Computed values

| Formula | Space group | System | Functional | Remark | Result |
|---|---|---|---|---|---|
| Ti3MoSi2 | #42 | - | r²SCAN | - | crystallographic density D_x 5.432 g/cm³; mean nearest-neighbour distance 2.554 Å; a 4.954 Å; unit cell dimension b 8.439 Å; lattice parameter c 8.649 Å; mean bond length between the Ti site and its 15 nearest neighbours 2.955 Å |
| C22H12O2 | #1 | - | rVV10 | - | crystallographic density D_x 1.490 g/cm³; mean nearest-neighbour distance 1.189 Å; a 5.863 Å; unit cell dimension b 7.286 Å; lattice parameter c 16.30 Å; mean bond length between the O site and its 2 nearest neighbours 1.390 Å |
| Ge5MoRh4 | #123 | - | r²SCAN | - | crystallographic density D_x 10.10 g/cm³; mean nearest-neighbour distance 2.620 Å; a 3.111 Å; lattice parameter c 14.78 Å; mean radius of the first coordination shell around the germanium site 2.805 Å |
| LaYO3 | R-3 | R-3 order with 50% unlike pairs | HSE | - | crystallographic density D_x 5.739 g/cm³; mean nearest-neighbour distance 2.306 Å; a 5.991 Å; lattice parameter c 30.81 Å |
| Ni6Al | #148 | - | r²SCAN | - | crystallographic density D_x 8.256 g/cm³; mean nearest-neighbour distance 2.382 Å; a 10.36 Å; lattice parameter c 2.463 Å; mean bond length between the Ni site and its 14 nearest neighbours 2.581 Å |
| Mg4Sn3 | #71 | at 1.5 GPa | r²SCAN | - | crystallographic density D_x 4.754 g/cm³; mean nearest-neighbour distance 3.099 Å; relative volume variation -2.840 % |
| Co3Pb | #63 | - | GGA-PBEsol | - | crystallographic density D_x 11.85 g/cm³; mean nearest-neighbour distance 2.414 Å; a 7.103 Å; unit cell dimension b 8.089 Å; lattice parameter c 3.745 Å; mean bond length between the Pb site and its 10 nearest neighbours 2.681 Å |
| BeHgGe2As4 | #40 | - | r²SCAN | - | crystallographic density D_x 6.041 g/cm³; mean nearest-neighbour distance 2.385 Å; a 8.021 Å; unit cell dimension b 8.036 Å; lattice parameter c 11.16 Å |
| ScTi2Cr3 | #123 | - | GGA-PBEsol | not the ground state | crystallographic density D_x 5.583 g/cm³; mean nearest-neighbour distance 2.639 Å; a 3.061 Å; lattice parameter c 9.414 Å; mean radius of the first coordination shell around the chromium site 2.815 Å |
| CdC2N2S2 | #15 | - | r²SCAN | - | crystallographic density D_x 2.860 g/cm³; mean nearest-neighbour distance 1.472 Å; a 13.36 Å; unit cell dimension b 5.559 Å; lattice parameter c 7.179 Å; ∠(a, c) of the conventional cell 95.52 degrees |
| CaMg6Pr | #187 | - | GGA-PBEsol | - | crystallographic density D_x 2.605 g/cm³; mean nearest-neighbour distance 3.243 Å; a 6.779 Å; lattice parameter c 5.233 Å; mean bond length between the Pr site and its 12 nearest neighbours 3.341 Å |
| BaLuCuS2Se | Cmcm | - | r²SCAN | - | crystallographic density D_x 6.042 g/cm³; mean nearest-neighbour distance 2.560 Å; a 4.010 Å; unit cell dimension b 13.75 Å; lattice parameter c 10.34 Å; mean bond length between the Lu site and its 6 nearest neighbours 2.742 Å |